monoclinic Li2MgY3S6 (space group C2/m) by HSEsol => theoretical band gap 0.0 eV
tetragonal ScAg2O4 (space group I4_1/a), +1.5% strain applied along the [001] axis by PET-MAD-S 1.6 (machine-learned potential) => energy relative to the unstrained cell 1.750 meV/atom, uniaxial stress, positive in tension 3.177 GPa
D019 V3Sn (space group P6_3/mmc), ε_biax = -0.5% in the (0001) plane by r²SCAN => strain normal to the (0001) plane 0.353 %
tetragonal Pd6SbTe2 (space group I4mm) by MS-PBEl => density of states within about 0.2 eV of the Fermi level 0.512 states/eV per atom